DFT results

Compound, Symmetry, Theory, Shear modulus (Hill average) [GPa], Young's modulus (Hill average) [GPa], Elastic constant C11 [GPa], Elastic constant C12 [GPa], Elastic constant C13 [GPa]
NaAgCl₂, R3̄m, PBE, 7.19, 20.03, 44.44, 26.86, 24.47